Computed values

1. (001)Si/SiO2 structure (model no. 3), Si atom (bonded to 4 O at 1.59 to 1.61 Å; 6.1 Å into the amorphous SiO2 from the interface) in a stack: PBEsol ΔSCF on HSE06 geometries (remark: atoms' shifts narrowly missed their lab check; one small model of the interface; the frozen core made Si's shifts 12% too large in test molecules; includes this model's interface dipole) core-level Si 2p binding-energy shift (relative to the mean line inside the Si) 3.78 eV, initial-state part of the Si 2p shift (relative to the mean line inside the Si) 1.35 eV, final-state (screening) part of the Si 2p shift (relative to the mean line inside the Si) 2.43 eV